Computed values

crystal	space group	system	theory	result
Ti2ZrNi	P4/mmm	-	DFT-r2SCAN	ρ_ph(300 K) in the ab plane 60.30 uOhm cm; phonon contribution to the c-axis resistivity at room temperature 81.03 uOhm cm; dimensionless electron–phonon coupling λ_el-ph 0.884; electron mean free path λ (300 K) 2.145 nm
HfTiNbAu	P4mm	-	DFT-r2SCAN	ρλ figure of merit for basal-plane transport 7.433 10⁻¹⁶ Ω m²; c-axis resistivity scaling figure of merit (ρ_0λ) 12.17 10⁻¹⁶ Ω m²
SiC (carborundum)	Cmmm	at 9 gigapascals	BEEF-vdW	lowest q = 0 optical phonon frequency ν_opt (minus sign if imaginary) 240.2 cm^-1
KGaSe2	C2/c	(001) biaxial strain, ε = +1.6%	DFT-r2SCAN	cell parameter a 8.575 Å; b 10.89 Å; c 6.291 Å; mass per unit volume 3.558 g/cm^3; average nearest-neighbour interatomic distance 2.648 Å; shortest K–X distance (X in the first shell) 3.317 Å